Calculations on the point defect V$_\text{C}^{0}$ in CrCo$_2$GaC (P4/mmm, tetragonal) (30-atom cell) with PBEsol yield an average DOS within approximately ±0.4 eV of the Fermi level of 0.834 states/eV per atom, a spin polarization around the Fermi energy of -16.61 %, a total spin magnetic moment of the cell of 18.65 Bohr magnetons and a maximum site-projected spin moment of 1.581 Bohr magnetons.
Calculations on the point defect V$_\text{Ni}^{0}$ in Rh$_3$Ni (I4/mmm, tetragonal) (32-atom cell) with HISS yield an average DOS within approximately ±0.4 eV of the Fermi level of 0.517 states/eV per atom, a spin polarization around the Fermi energy of -5.75 %, a total spin magnetic moment of the cell of 16.68 Bohr magnetons and a maximum site-projected spin moment of 1.516 Bohr magnetons.
Calculations on the point defect H$_\text{i}^{0}$ in Mg$_{15}$Sc (P$\bar{6}$m2, hexagonal) (48-atom cell) with r2SCAN yield an average DOS within approximately ±0.4 eV of the Fermi level of 0.447 states/eV per atom.
With r2SCAN, we obtain for a neutral Ca-on-Al antisite in CaMg8Al4 (C2/m) (26-atom cell) an average DOS within approximately ±0.4 eV of the Fermi level of 0.390 states/eV per atom.
Calculations on the point defect v$_\text{P}^{0}$ in V$_5$B$_2$P (I4/mcm, tetragonal) (32-atom cell) with MGGAC yield an average DOS within approximately ±0.4 eV of the Fermi level of 0.481 states/eV per atom.
With PBEsol, we obtain for the point defect In$_\text{Ag}$ (site 1 of 2) in MnAu$_{12}$Ag$_3$ (P4/mmm, tetragonal) (1 in 6) an average DOS within approximately ±0.4 eV of the Fermi level of 0.328 states/eV per atom, a spin polarization around the Fermi energy of -10.51 %, a total spin magnetic moment of the cell of 8.937 Bohr magnetons and a maximum site-projected spin moment of 4.173 Bohr magnetons.
Calculations on TaCo6Al5 (Cmmm) with HSE06 yield an average DOS within approximately ±0.4 eV of the Fermi level of 0.308 states/eV per atom, a spin polarization around the Fermi energy of 8.06 % and a maximum site-projected spin moment of 0.952 Bohr magnetons.
Calculations on the point defect Ga$_\text{Zr}$ in Co$_2$ZrSi$_2$ (I4/mmm, tetragonal) (1 in 5) with WC+SOC yield an average DOS within approximately ±0.4 eV of the Fermi level of 0.593 states/eV per atom.
With HSE06, we obtain for Ru5Rh2Al7 (P2/m) an average DOS within approximately ±0.4 eV of the Fermi level of 0.396 states/eV per atom.
Calculations on HfZr$_2$Pd (P4/mmm, tetragonal) with r2SCAN yield an average DOS within approximately ±0.4 eV of the Fermi level of 0.909 states/eV per atom.
Calculations on the point defect Mg$_\text{Ge}^{0}$ in YbMgGe (Pnma, orthorhombic) (24-atom cell) with AM05 yield an average DOS within approximately ±0.4 eV of the Fermi level of 0.327 states/eV per atom.
Calculations on Sr$_6$N$_2$OF$_3$ (C2/m, monoclinic) with HSE06 yield an average DOS within approximately ±0.4 eV of the Fermi level of 0.224 states/eV per atom.
Calculations on SrYPt$_2$P$_2$ (P$\bar{3}$m1, trigonal) with r2SCAN yield an average DOS within approximately ±0.4 eV of the Fermi level of 0.288 states/eV per atom.
Calculations on the point defect Cd$_\text{Cu}$ in orthorhombic SrCuO$_2$ (1 in 8) with r2SCAN+D3(BJ) yield an average DOS within approximately ±0.4 eV of the Fermi level of 0.214 states/eV per atom.
Calculations on the point defect C$_\text{N}^{0}$ (site 2 of 2) in Nb$_8$CN$_3$ (P$\bar{3}$m1, trigonal) (48-atom cell) with r2SCAN+SOC yield an average DOS within approximately ±0.4 eV of the Fermi level of 0.412 states/eV per atom.
Calculations on the point defect V$_\text{Ta}^{0}$ in ZrTa$_2$Ir$_9$ (P4/mmm, tetragonal) (24-atom cell) with AM05 yield an average DOS within approximately ±0.4 eV of the Fermi level of 0.760 states/eV per atom.
Calculations on Ba$_3$Ta$_2$TiO$_9$ (P$\bar{3}$m1, trigonal) with PBEsol yield an average DOS within approximately ±0.4 eV of the Fermi level of 0.231 states/eV per atom.
Calculations on the point defect Mg$_\text{Li}$ in LiWF$_6$ (Fm$\bar{3}$m, cubic) (1 in 4) with rev-vdW-DF2 (remark: doubtful: the average over energy may be far from the value at the Fermi level itself, and can even change the other way) yield an average DOS within approximately ±0.4 eV of the Fermi level of 0.956 states/eV per atom.
Calculations on Pb substituting for Mg in MgZnGaAl2 (I4mm) (1 in 5) with PBEsol yield an average DOS within approximately ±0.4 eV of the Fermi level of 0.261 states/eV per atom.
Calculations on Hf$_3$Ti$_2$NbCoSb$_2$ (Amm2, orthorhombic) with r2SCAN+rVV10 yield an average DOS within approximately ±0.4 eV of the Fermi level of 0.661 states/eV per atom and a ΔE$_{mix}$ vs. P$\bar{6}$2m Hf$_3$Ti$_3$CoSb$_2$ and P$\bar{6}$2m Hf$_3$Nb$_3$CoSb$_2$ of -4.453 meV/atom.
Calculations on TaWAl$_6$ (Cmmm, orthorhombic) with WC yield an average DOS within approximately ±0.4 eV of the Fermi level of 0.387 states/eV per atom.
With r2SCAN, we obtain for the point defect v$_\text{Ni}^{0}$ (site 1 of 3) in V$_3$Ni$_5$ (Pbam, orthorhombic) (32-atom cell) an average DOS within approximately ±0.4 eV of the Fermi level of 1.012 states/eV per atom.
Calculations on the point defect Cu$_\text{Mo}$ in alpha-molybdenum diboride (P6/mmm, hexagonal) (12.5% Cu) with r2SCAN yield an average DOS within approximately ±0.4 eV of the Fermi level of 0.429 states/eV per atom.
Calculations on Nb$_2$WAlC$_2$ (P3m1, trigonal) with HSE06 yield an average DOS within approximately ±0.4 eV of the Fermi level of 0.337 states/eV per atom.